HSE run on MgLaNiAl (space group Cmc21), (110) surface, 11.9 Å film finished: computed E_gap = 0.0 eV
HISS run on monoclinic K6H4ClF (space group C2/m, #12) finished: vt (polycrystal) = 2.556 km/s, θD from the mean sound velocity = 294.0 K
optPBE-vdW run on tetragonal Pt14CoMo (space group P4/mmm, #123), neutral Pt vacancy (site 3 of 5), 32 atoms per supercell (remark: doubtful) finished: cell spin magnetic moment = 6.177 μ_B
HSE run on monoclinic SnPb7S4Se4 (space group P2/m, #10) finished: computed largest gap near EF = 0.373 eV, computed energy gap between occupied and unoccupied states = 0.373 eV
GGA-PBEsol run on 3R-CuScO2, Gd at the Sc position, 1 of 7 replaced finished: cell parameter a = 3.261 angstrom, lattice parameter c = 16.98 angstrom, doped-site bond distance d_avg, averaged over the 6 nearest neighbours = 2.272 angstrom, relative change in volume per atom = 3.336 %
GGA-PBEsol run on (101) tetragonal Zn3La2Ba surface (space group P4/mmm, #123), d_slab = 14.3 Å finished: work function Φ = 2.8 eV
GGA-PBEsol run on Co3PtPd2 (space group P3m1) finished: D(E) averaged from about 0.4 eV below to about 0.4 eV above EF = 1.093 states/eV per atom, spin polarization around the Fermi energy = -58.81 %, shear modulus (VRH average) = 104.0 GPa, Young's modulus E in the Hill approximation = 271.0 GPa, C11 = 402.6 GPa, C12 = 156.6 GPa
r²SCAN run on IrCo2Cu2Al5 (space group C2/m), (010) surface, 8.0 Å film finished: surface energy = 1.9 J/m²
r²SCAN-L run on monoclinic Cu3Au2Pt (space group C2/m, #12), neutral antisite Pt on the Au sublattice (site 2 of 3), relative to the pure elements, supercell of 36 atoms (remark: doubtful: it includes the strain energy of another functional's geometry) finished: E_form = -0.4 eV
MS-B86bl run on BaLaSi2 (space group Cmcm) (remark: doubtful: it includes the strain energy of another functional's geometry) finished: E_form = -0.6 eV per atom
r²SCAN run on monoclinic ordered Ge0.75Si0.25 (space group P2_1/m, #11), P at the Ge position (site 1 of 3), 1 of 48 replaced finished: cell parameter a = 6.503 angstrom, b = 3.970 angstrom, lattice parameter c = 6.815 angstrom, doped-site bond distance d_avg, averaged over the 4 nearest neighbours = 2.394 angstrom, relative change in volume per atom = -0.191 %
r²SCAN run on monoclinic ordered In0.8Al0.2As (space group Cm, #8) finished: V/N = 27 A^3/atom
r²SCAN+SOC run on (010) orthorhombic Pt3PdGe2 surface (space group Pmc2_1, #26), d_slab = 15.2 Å finished: D(E) averaged from about 0.2 eV below to about 0.2 eV above EF = 0.284 states/eV per atom
PBEsol+DMFT run on trigonal MnBaS2O8 (space group P321, #150), neutral O vacancy (4-fold site), 36 atoms per supercell finished: maximum long-time d-shell magnetic moment in the paramagnetic phase = 4.861 μ_B, largest instantaneous d-shell moment m_inst = 4.875 μ_B
HSE run on (11-20) hexagonal YFrO2 surface (space group P6_3/mmc, #194), d_slab = 8.9 Å finished: computed smallest direct gap = 2.399 eV
r²SCAN run on monoclinic Si4GeCSn2 (space group Pm, #6) finished: mass density = 4.300 g/cc, average nearest-neighbor distance ⟨dNN⟩ = 2.223 angstrom, cell parameter a = 6.744 angstrom, b = 3.881 angstrom, lattice parameter c = 6.835 angstrom, angle β between the conventional lattice vectors a and c = 110.3 °